DFT results

Q: What does PBEsol on HSE06 geometries give for a pair made of Si substituting for In and a P vacancy defect in ZB InP (charge +1, spin 1/2, about Cs symmetry, nucleus: P with 4 In at 2.54 to 2.59 Å, 6.62 Å from the atom with the most spin, mean of 2 alike) (remark: the isotropic part lacks core polarization; in a test radical the isotropic part was over 25% off the all-electron value)?
A: The A_iso(³¹P) is 53.2 MHz and the ³¹P dipolar HFC A_dip (A∥ = A_iso + 2A_dip) is 5.43 MHz.

Q: What does PBEsol give for anti-site disordering in Ni3Al intermetallic (Pm-3m) (LRO parameter η = 0.74 (η = 1 perfectly ordered, η = 0 random), spins initialized parallel)?
A: The typical Al–Al nearest-neighbor distance is 2.65 Å, the typical nearest-neighbor distance from Al to Ni is 2.42 Å and the typical Ni–Ni nearest-neighbor distance is 2.45 Å.

Task: estimate the r2SCAN result for Al,Nb-codoped polar orthorhombic HfO2 (Pca2₁) with 6.25% Al and 6.25% Nb on the cation sites ((001) film biaxially strained by -2%, one Hf28Al2Nb2O64 SQS, P reversal in 32 f.u., lowest path found, path unconstrained) (remark: not checked against measurements; the path passes a structure below both polar states).
Answer: polarization switching barrier 33.0 meV per formula unit

Task: estimate the transition-state theory on r²SCAN+rVV10 result for the reaction C(CH3)3* → H* + CH2C(CH3)2(g) (β-hydride elimination; the group's β H atom goes to a surface Ga atom that is two bonds from its site) at the two atoms of one dimer (Ga-C(CH3)3 and bare As) on otherwise clean GaAs(001)-c(4×4)α (middle dimer of the dimer group, 1.28 nm² slab cell) (remark: not checked against measurements).
Answer: log10 of the rate constant in s⁻¹ at 400 °C 0.6, log10 of the rate constant in s⁻¹ at 550 °C 2.9 and log10 of the rate constant in s⁻¹ at 700 °C 4.5

Q: What does RPBE on r²SCAN geometries give for vacancy-mediated Ta diffusion in NbAl3 intermetallic (I4/mmm) (Al-substitutional, in a pair with V_Al, rich limits at Δμi = 0 or zero vacancy formation energy, whichever is reached first, without other compounds) (remark: the same calculation in r2SCAN missed its lab check; an upper bound; diffusion in real samples may be far faster)?
A: The activation energy for diffusion including vacancy formation in the niobium-rich limit is 2.33 eV and the activation energy for diffusion including vacancy formation in the aluminum-rich limit is 2.89 eV.

Q: What does r2SCAN give for a pair made of Ga substituting for Hf and Si substituting for Hf in ordered Hf0.5Zr0.5O2 (Pc) (polar orthorhombic phase, Hf and Zr in alternate (001) planes, charge -1, C1 symmetry, local vibrational mode: the highest of 3, mainly a stretch of O-Si)?
A: The fractional contribution to the kinetic energy of the mode from one oxygen atom located 1.64 Å from the defect silicon is 0.50, the fractional contribution of the defect's silicon atom to the kinetic energy of the mode is 0.35 and the fractional contribution to the kinetic energy of the mode from one oxygen atom located 1.66 Å from the defect silicon is 0.06.

Task: estimate the HSE06 on r²SCAN+rVV10 geometries result for perovskite-type BaTiO3 in which lanthanum replaces 6 of the barium atoms and aluminum replaces 6 of the titanium atoms in 8 formula units (one special quasirandom structure, stress-free) (remark: not checked against measurements).
Answer: relative energy ΔE referenced to 0.25 perovskite BaTiO3 and 0.75 perovskite LaAlO3 115.5 meV per formula unit

Task: estimate the r2SCAN result for C substituting for O in monoclinic O2Zr (P21/c) (O site with Zr coordination number 4 and average bond distance 2.21 Å, supercell moment 0 μB for charge 0, 1 μB for charge -1, metastable atomic arrangement for charge 0) (remark: one charge is never the lowest (negative U); this method missed its lab check).
Answer: acceptor ionization energy (0/1−) 1.47 eV and (0/1−) CTL below the CBM 2.68 eV

Task: estimate the rev-vdW-DF2//r²SCAN+rVV10 result for the ligand transfer F* + BBr3 → Br* + BFBr2, which hands Br to a top Al atom (originally bonded to 6 F) on α-AlF3(01-12) at its sixfold-coordinated site (periodic surface cell, 1.92 nm² in area) (remark: not checked against measurements).
Answer: ΔE of the deepest bound state found vs. the separated reactants -1.20 eV and E(separated products) − E(most strongly bound state found) 0.94 eV

Task: estimate the HSE06 on r²SCAN geometries result for SiGe (F-43m) with Cd replacing 3.12% of the Si atoms (7.3×10²⁰ cm⁻³) (chemically ordered alloy, periodic neutral impurities, r2SCAN lattice of the undoped host, spin-orbit coupling neglected) (remark: not checked against measurements).
Answer: calculated bandgap of the undoped material 1.091 eV

Q: What does RPBE on rescaled r²SCAN geometries give for a free-standing [2-1-10] nanowire (d = 1.18 nm) of TaSi2 (tantalum silicide) (P6222) (36 atoms per unit cell, composition Ta12Si24, T = 300 K, transport along the wire axis) (remark: not checked against measurements; partly reconstructed from the ideal cut)?
A: The conductance in the ballistic limit is 2.90 G₀, the ballistic conductance normalised to cross-sectional area is 0.203 ×10¹⁵ S/m², the ballistic G/A as a fraction of the bulk value is 0.549, the conductivity relative to bulk at the same constant relaxation time is 0.242 and the majority-spin fraction of the ballistic conductance is 54 %.

Task: estimate the rev-vdW-DF2 result for the band of the Si-O stretch of O bonded to Hf and Si (mixed with the Hf-O stretch of O bonded to Hf and Si; one mode per cell) at the reacting site before the step O-HfBr3* + H2O → O-HfBr2(OH)* + HBr (earlier: HfBr4 binds at O-H and loses Br as HBr) on (101)-oriented alpha-cristobalite SiO2 with 4.9 Q3 Si-OH surface sites per nm² (computational cell 1.6 nm² in area) (remark: such values missed their lab check in r2SCAN+rVV10).
Answer: harm. freq. 993 cm^-1

Task: estimate the r²SCAN on HSE06 geometries result for Y on Al's site next to Zn on Al's site in α-Al2O3 (R-3c) (charge +2, spin 3/2, about C1 symmetry, nucleus: O with 2 Al at 1.89 to 1.90 Å, 1 Zn at 2.05 Å and 1 Y at 2.12 Å, 2.61 Å from the atom with the most spin) (remark: the ground state is unsure; in a test radical the isotropic part was over 25% off the all-electron value).
Answer: ¹⁷O isotropic hyperfine coupling constant -20.9 MHz and anisotropic ¹⁷O hyperfine coupling constant b (A∥ = a + 2b) -11.0 MHz

Task: estimate the HSE06 result for a pristine Si-O bond near the interface of a monoclinic HfO2(001) layer on amorphous SiO2 (0.6 Å into the amorphous SiO2 from interface 1, total charge 0, reaction: Si-O + a free H atom → Si• + H-O) (remark: one path at one site in one model; the bonds that change differ from those named; not checked against measurements).
Answer: reaction energy ΔEr (EFS − EIS) 0.04 eV

Q: What does LAK on r²SCAN geometries give for a Ga atom (bonded to 4 O at 1.79 to 1.88 Å) in amorphous Ga-Zn oxide (Ga:Zn = 1:2) (defect-free, quenched sample 3) (remark: such values missed their lab check; a learned potential made the glass; the sign means little, as η is near 1)?
A: The ⁷¹Ga QCC (C_Q) is -14.2 MHz.

Task: estimate the r²SCAN with half a core hole result for an O atom (neighbours Ga at 1.84 Å (which has 3 O), Zn at 1.86 Å (3 O), Zn at 1.93 Å (4 O); 2.34 Å from the defect) at an O vacancy (charge 0; the missing O was bonded to 2 Ga and 1 Zn; nearest metals Ga at 1.5 Å, Ga at 1.6 Å, Zn at 2.4 Å, Zn at 3.1 Å and Ga at 3.2 Å) in a-Ga-Zn-O (cation ratio Ga:Zn = 2:1) (1 eV smearing, energy calibration from the experimental ZnO peak position) (remark: not checked against measurements; a learned potential made the glass).
Answer: O K-edge absorption intensity at the top of peak 1 of 2 (as a cross section) 1.06 Mb and σ_abs at O K-edge peak 2 of 2 0.66 Mb

Q: What does harmonic transition-state theory on r²SCAN+rVV10//rev-vdW-DF2 give for HCOOH(a) → HCOO(a) + H(a) on the Ru(0001) surface with a preadsorbed oxygen density of 5.9 atoms/nm² (slab area 1.02 × 10⁻¹⁴ cm² per cell) (remark: the same calculation in rev-vdW-DF2 missed its lab check on clean surfaces' barriers; any barrier to entering the layer is left out)?
A: The base-10 logarithm of the reaction probability per incident gas molecule at 300 °C, if not blocked by the layer is 0.0.

Task: estimate the rev-vdW-DF2 result for Al_6/1T-HfS2 (monolayer) (most stable cluster geometry obtained, surface reaction not included) (remark: the same calculation in r2SCAN+rVV10 missed its lab check; a larger cell may hold a lower, longer shape).
Answer: per-atom dissociation energy of the supported cluster into isolated adatoms -0.10 eV, E_(N−1) + E1 − EN (adsorbed clusters and isolated adatom) 0.06 eV, energy per atom above the bulk-metal reference 0.91 eV, Eb = (E_slab + n E_atom − E_cluster/slab)/n 2.44 eV and E_3 + E_3 − EN (adsorbed clusters, N the total number of atoms) -0.06 eV

Q: What does PBEsol on HSE06 geometries give for N on O's site next to a vacancy of Mg in MgO (Fm-3m) (charge -1, spin 1, about C2v symmetry, nucleus: Mg with 5 O at 2.03 to 2.15 Å and 1 N at 2.19 Å, 2.19 Å from the atom with the most spin, mean of 4 alike)?
A: The e²qQ/h for ²⁵Mg is -1.98 MHz and the atomic spin population (Voronoi partitioning) is 0.008 electrons.

Task: estimate the LAK on r²SCAN geometries result for an O atom (bonded to 1 Ga and 3 Zn; 3.42 Å from the defect) at interstitial H (charge +1; as a hydroxyl; nearest metals Zn at 2.4 Å, Zn at 2.4 Å, Zn at 2.5 Å, Ga at 2.6 Å and Zn at 2.6 Å) in amorphous In-Ga-Zn oxide (In:Ga:Zn = 1:3:6) (remark: such values missed their lab check; a learned potential made the glass; the sign means little, as η is near 1).
Answer: ¹⁷O quadrupole coupling C_Q (eQV_zz/h) 2.42 MHz

Task: estimate the DD-RSH-CAM result for Co substituting for Sn in Zn2SnO4 (zinc tin oxide) (P4122) (remark: a charge may not be stable; less sure for a partly filled d or f shell; the host's gap may be too wide; this method missed its lab check).
Answer: (1+/0) CTL above the VBM 1.76 eV and donor ionization energy (1+/0) 3.02 eV

Q: What does RPBE give for Cu diffusion along the Σ5 (001) twist grain boundary in fcc Ir (remark: the same calculation in r2SCAN missed its lab check)?
A: The activation enthalpy of diffusion in the [310] direction, including any defect formation enthalpy is 2.20 eV, the activation enthalpy of diffusion in the [-130] direction, including any defect formation enthalpy is 2.22 eV, the change in diffusion activation energy from bulk to boundary (direction of lowest activation energy) is -1.61 eV and the lowest grain-boundary diffusion activation energy relative to bulk, including the segregation energy is -1.86 eV.

Q: What does RPBE//rev-vdW-DF2 give for PtF4 on the Si-terminated PtSi(011) surface (axes b < a < c) with a precoverage of 12.7 Pt per nm² (slab area 1.58 × 10⁻¹⁴ cm² per cell) (remark: the same calculation in rev-vdW-DF2 missed its lab check on clean surfaces; the surface itself rearranges; the layer rearranges into a lower form than its reference; an adsorbed state may be short-lived; the layer is metastable)?
A: The adsorption energy (negative values indicate binding) is -2.56 eV and the adsorption energy difference from the bare surface (positive if weaker) is 1.92 eV.

Q: What does r2SCAN give for a Ga atom (bonded to 4 O; 2.92 Å from the defect) at interstitial H (charge -1; as a hydroxyl; nearest metals Ga at 2.3 Å, Ga at 2.5 Å, In at 2.5 Å, Ga at 2.9 Å and In at 3.0 Å) in amorphous In-Ga oxide (In:Ga = 1:2) (remark: such values missed their lab check; a learned potential made the glass; metals trap two of the electrons, and in HSE06 such forms are almost never as stable as charge +1; includes a lasting rearrangement of the glass)?
A: The ⁷¹Ga QCC (C_Q) is -13.6 MHz and the EFG asymmetry parameter η is 0.40.

Q: What does r²SCAN+rVV10 give for a shorted capacitor of polar (Pca21) Hf0.5Zr0.5O2 (001) on Ti-ended TiN(111) and under Ta(110) (8 cation planes thick, ordered alloy, rock-salt TiN and bcc Ta strained to fit the film, abrupt single-domain model, polarization counted from cubic fluorite, polarized toward the top interface, planes counted from the interface that the polarization points away from) (remark: not checked against measurements)?
A: The Fermi-level density of states of cation layer 1 is 0.20 per eV per cation, the Fermi-level density of states of cation layer 2 is 0.0087 per eV per cation, the Fermi-level density of states of cation layer 3 is 0.00091 per eV per cation, the Fermi-level density of states of cation layer 4 is 8e-05 per eV per cation, the Fermi-level density of states of cation layer 5 is 8.5e-05 per eV per cation and the Fermi-level density of states of cation layer 6 is 0.0011 per eV per cation.

Q: What does r2SCAN give for an ordered alloy with Ge on 1 of 8 Ga sites in GaN (P63mc) (wurtzite structure, neutral Ga7GeN8 cell of symmetry P3m1, in tension along [0001], other stresses relaxed) (remark: run without spin, though a magnetic state lies lower at the highest stress)?
A: The [2-1-10] lateral strain at a longitudinal tensile strain of 1% is -0.2 %, the [2-1-10] lateral strain at a longitudinal tensile strain of 2.5% is -0.6 %, the [2-1-10] lateral strain at a longitudinal tensile strain of 5% is -1.1 %, the [2-1-10] lateral strain at a longitudinal tensile strain of 7.5% is -1.5 %, the [2-1-10] lateral strain at a longitudinal tensile strain of 10% is -1.8 % and the [2-1-10] lateral strain at a longitudinal tensile strain of 11.2% is -1.9 %.

Q: What does r2SCAN give for an In atom (bonded to 5 O; to 6 O without the defect; 3.99 Å from the defect) at interstitial H (charge -1; as a hydroxyl; nearest metals Ga at 2.6 Å, In at 2.6 Å, In at 2.6 Å, Ga at 3.1 Å and In at 3.2 Å) in amorphous In-Ga oxide (In:Ga = 1:1) (remark: such values missed their lab check, which had only other elements; a learned potential made the glass; it may ionize in a larger cell; metals trap two of the electrons, and in HSE06 such forms are almost never as stable as charge +1; includes a lasting rearrangement of the glass)?
A: The ¹¹⁵In NQCC (C_Q) is 292 MHz and the EFG asymmetry parameter η is 0.56.

Task: estimate the r2SCAN result for GeTe (R3m) (polar rhombohedral structure, in compression along [0001], other stresses relaxed) (remark: past the first instability in r2SCAN).
Answer: (V − V0)/V0 at 8% strain in compression -5.2 %, (V − V0)/V0 at 10% strain in compression -6.3 %, (V − V0)/V0 at 12% strain in compression -7.3 %, (V − V0)/V0 at 14% strain in compression -8.3 %, (V − V0)/V0 at 16% strain in compression -9.0 % and (V − V0)/V0 at 18% strain in compression -9.5 %

Task: estimate the PBE0-D4//rev-vdW-DF2 result for gaseous Ag2(C10H19N2)2 in the saturated vapor over solid Ag2(C10H19N2)2 (C10H19N2 has SMILES CC(C)(C)N=C1CCC(C)(C)[N-]1) (P21/c phase, molecular solid, 2 formula units in each primitive cell) (remark: the same calculation in rev-vdW-DF2 missed its lab check on differences between like compounds; melting and decomposition are ignored; this method overstates metal-organics' vapor pressures, on average over tenfold; a very soft mode may overstate the entropy and pressure).
Answer: mole fraction in the saturated vapor at a total pressure of 1 Torr 1

Task: estimate the HSE06 on r²SCAN geometries result for an In atom (bonded to 5 O; 3.92 Å from the defect) at an O vacancy holding two H (charge +2; as one H on metal and a hydroxyl; the missing O was bonded to 3 In and 1 Zn; nearest metals In at 2.1 Å, In at 2.3 Å, Zn at 2.3 Å, In at 2.6 Å and Ga at 3.3 Å) in amorphous oxide with a metal composition of In:Ga:Zn = 4:1:1 (remark: such values missed their lab check, which had only other elements; a learned potential made the glass).
Answer: ¹¹⁵In NQCC (C_Q) -111 MHz

Q: What does r2SCAN give for N replacing O, plus added F, near the interface of an amorphous Al2O3 layer on amorphous InGaZnO4 (at a depth of 2.5 Å in amorphous InGaZnO4 from interface 1) (remark: one site in one model; a metastable level in HSE06; the glass itself may hold the carrier; includes a wider rearrangement of the stack; the same calculation in HSE06 missed its lab check)?
A: The defect level (+2/+1) above EV of a-InGaZnO4 is 0.71 eV.

Q: What does r2SCAN give for a Zn atom (bonded to 5 O; 3.35 Å from the defect) at interstitial H (charge +1; as a hydroxyl; nearest metals Zn at 2.3 Å, In at 2.7 Å, Zn at 2.8 Å, In at 2.9 Å and Zn at 3.0 Å) in a-In-Zn-O (cation ratio In:Zn = 1:2) (remark: not checked against measurements; a learned potential made the glass; includes a lasting rearrangement of the glass; without the cell's charged background, about 0.2 eV higher per unit of positive charge; with the core hole its sign may differ)?
A: The Zn 1s XPS binding energy shift (initial-state approximation) referenced to the mean of all Zn sites in the defect-free film is -0.18 eV and the initial-state Zn 1s core-level binding energy shift relative to the same atom in the defect-free structure is -0.16 eV.